Calculations on magnesium germanium diphosphide (Pna2₁) with PET-OMat-S (machine-learned potential) yield a volume of 23 Å³/atom.
With GFN1-xTB (tight binding), we obtain for CuPt-ordered InGaP₂ (R3m) ((0001) in-plane biaxial strain of -2%) a volume of 23 Å³/atom.
Calculations on Ga₂AlAs₃ (Cc) with DFT (PBEsol) yield a density of 4.755 g/cm³, a mean distance to the nearest neighbour of 2.453 Å, a lattice constant a of 6.942 Å, a lattice constant b of 12.02 Å, a lattice constant c of 6.943 Å and a β of the conventional cell of 109.5 °.
Calculations on TaSi₅C₆ (P3m1) with MACE-MPA-0 (machine-learned potential) (remark: without LO-TO splitting) yield a highest zone-center phonon frequency of 840 cm-1.
With PBE+D3(BJ), we obtain for WSTe (R3m) a density of 9.345 g/cm³, a mean distance to the nearest neighbour of 2.523 Å, a lattice constant a of 3.324 Å, a lattice constant c of 19.13 Å and a mean distance from the W site to its 6 nearest neighbours of 2.572 Å.
Calculations on Sn₃SiC₄ (P-43m) with DFT (PBEsol) yield a volume of 14 Å³/atom.
In the lab, unstrained Si (diamond, Fd-3m) shows a highest zone-centre phonon of 520.2 cm⁻¹ (single crystal, 298 K, Raman scattering). Calculations on elemental silicon-III ((001) in-plane biaxial strain of +1.5%) with EDIP (force field) (remark: without LO-TO splitting) yield a highest zone-center phonon frequency of 561 cm-1.
With MACE-MPA-0 (machine-learned potential), we obtain for TaVMoO₈ (Cm) a lowest optical phonon at the zone centre (negative if imaginary) of -160.5 cm⁻¹.
Calculations on Li2IrCd (F-43m) with rev-vdW-DF2 yield a volume of 16 Å³/atom.
Calculations on La₂CoVS₆ (P4/mmm) with DFT (PBE) (remark: doubtful) yield a net magnetic moment of 0.2 μB/atom.
Calculations on ZnSnO₂ (Imma) with DFT (PBE) yield a volume of 19 Å³/atom.
With DFT (PBE), we obtain for MnFeAgGe (F-43m) (remark: doubtful: it includes the strain energy of another functional's geometry) a formation energy of 0.3 eV/atom.
Calculations on Li₂SrFe₂ (P6₃/mmc) with DFT (PBE) yield a largest spin moment on one atom of 2.580 μB.
With DFT (PBEsol), we obtain for LaAgO₃ (Pm-3m) (remark: doubtful) a density of states within about 0.2 eV of the Fermi level of 0.174 states/eV per atom.
Calculations on TiRuCo₂Si₈ (P2/m) (at 4 GPa) with SCAN yield a calculated band gap of 0.0 eV.
Calculations on InBAl₂As₄ (Pm) with PET-OMat-S+D3(BJ) (machine-learned potential) yield a lowest optical phonon at the zone centre (negative if imaginary) of 58.54 cm⁻¹.